First-principles data

compound & symmetry & functional & result \\
\hline
CuPuZrS$_4$ & Imma & DFT (r2SCAN) & magnetic moment 0.71 μB per atom \\
SrPdZnGe$_2$ & I$\bar{4}$m2 & DFT (r2SCAN) & interband ε2 (0.5 eV) 35; interband ε2 (0.75 eV) 26; interband ε2 (1 eV) 15; interband ε2 (1.25 eV) 11; interband ε2 (1.5 eV) 7.8; interband ε2 (2 eV) 12 \\
Fr$_2$Th(AsO$_4$)$_2$ & I4$_1$/amd & DFT (r2SCAN) & volume 19.7 Å³ per atom \\
C$_{14}$H$_6$Dy$_2$K$_2$O$_{18}$ & P$\bar{1}$ & r2SCAN+rVV10 & hole mass (at 3° from a) 3.4 m_e; hole mass (at 14° from b) 16 m_e \\
UMn$_{3}$Na$_{3}$Se$_{8}$ & R-3m, no. 166 & DFT (r2SCAN) & sizes of spin moments (with spin-orbit coupling, Mn) 4.13 μB; sizes of spin moments (with spin-orbit coupling, U) 1.30 μB; net spin moment (with spin-orbit coupling) 13.96 μB per formula unit \\
Sc$_5$MgRu$_4$ & P4/mmm & DFT (r2SCAN) & permittivity at 633 nm (ε1) 3.5; permittivity at 633 nm (ε2) 13 \\
Zr$_4$NiZn & I422 & DFT (r2SCAN) & volume 19.1 Å³ per atom \\
Ni$_6$Zn$_5$Al & P2/m & DFT (r2SCAN) & resistivity times mean free path along worst axis 14.6 ×10⁻¹⁶ Ω m² \\
Nb$_6$NiRu$_5$ & C2/m & DFT (r2SCAN) & mean Bader basin volume (Nb) 13.4 Å³; mean Bader basin volume (Ni) 14.0 Å³; mean Bader basin volume (Ru) 18.3 Å³ \\
CaMg4Cu2 & P42/mnm & DFT (r2SCAN) & unscreened plasma energy of free electrons 5.38 eV; least unscreened plasma energy over polarisations 4.95 eV; lowest plasmon 10.46 eV; plasmonic quality −ε1/ε2 at 633 nm 1.6; sunlight absorbed by an opaque piece 20 %; daylight through a 10 nm film 31 % \\
Y$_3$Ni$_2$Cu & P4/mmm & DFT (r2SCAN) & plasma frequency 4.98 eV; rms Fermi velocity 5.32 ×10⁵ m/s; resistivity times mean free path 10.9 ×10⁻¹⁶ Ω m²; lowest plasma frequency 4.20 eV; highest plasma frequency 5.32 eV; resistivity times mean free path along best axis 9.67 ×10⁻¹⁶ Ω m² \\
Ba3Al2Sn3 & Cmcm & DFT (r2SCAN) & bulk modulus 32 GPa \\